An I substitutional on C in 4H-CSi (4H structure, h site of the C sublattice, defect charge +3, 1 × 10^20 defects per cm³, scattering by free carriers omitted, mean over directions) was studied in PBEsol (partly with r²SCAN force constants) + T-matrix and Boltzmann transport (remark: the same calculation in r2SCAN missed its lab check on dopants that give free carriers; the defect's scattering is probably a little low; from a small supercell, whose images affect the defect strongly), where its 300 K lattice thermal conductivity with phonon MFPs boundary-limited to 20 nm equals 22.9 W/mK, its 300 K lattice thermal conductivity with phonon MFPs boundary-limited to 100 nm equals 45.2 W/mK and its 300 K lattice thermal conductivity with phonon MFPs boundary-limited to 1000 nm equals 69.8 W/mK. An Ag substitutional on Al in AlN (q = -2, defect density 1×10²⁰ cm⁻³, without phonon-carrier scattering, orientational average) was studied in PBEsol (partly with r²SCAN force constants) + T-matrix and Boltzmann transport (remark: the same calculation in r2SCAN missed its lab check on dopants that give free carriers; the defect's scattering is probably a little low; from a small supercell, whose images affect the defect strongly), where its κL (300 K, defect IFC perturbation only) equals 144 W/mK.